formula, case, functional, remark, result
As at the Al site near the cation-terminated In0.5Ga0.5As(001) interface with Al2O3 on top, "2.1 Å into the amorphous Al2O3 from interface 1, the upper cation-terminated (001) face of In0.5Ga0.5As against Al2O3, at a site bonded to 6 O", HSE06, one site in one model; one charge is only metastable; includes a wider rearrangement of the stack; not converged with the cell's size; this method missed its lab check, "+1/0 trap level above the valence band edge of amorphous Al2O3 1.32 eV; E_C − E_t (+1/0, a-Al2O3) 4.12 eV"
"O-vacancy defect with NH added, near the a-Al2O3/a-SiO2 heterointerface", 0.6 angstroms inside the Al2O3 (amorphous) from interface 1, r2SCAN, one site in one model; one charge is only metastable; the glass itself may hold the carrier; the same calculation in HSE06 missed its lab check, +2/+1 trap level above the valence band edge of amorphous Al2O3 -0.86 eV
substitutional N on the O site near the interface of Al2O3 on GaN(0001), "0.8 Å into amorphous Al2O3 from interface 1, Ga face (0001) of GaN against Al2O3, site bonded to 2 Al + 1 Ga", HSE06, one site in one model; this method missed its lab check, "0/-1 trap level above the valence band edge of amorphous Al2O3 1.81 eV; E_C − E_t (0/-1, a-Al2O3) 3.63 eV"
V_O near the orthorhombic Hf0.5Zr0.5O2(100)/amorphous Al2O3 interface, "0.1 Å into the orthorhombic Hf0.5Zr0.5O2 from interface 2, at a site bonded to 1 Al + 1 Hf + 1 Zr", HSE06, one site in one model; a metastable level; this method missed its lab check, "+1/0 trap level above the valence band edge of amorphous Al2O3 3.48 eV; E_C − E_t (+1/0, a-Al2O3) 1.95 eV"